1. Ag1 Ga1 Hg2 S4 (space group No. 121): HISS+SOC Debye temperature from elastic wave velocities 217.9 K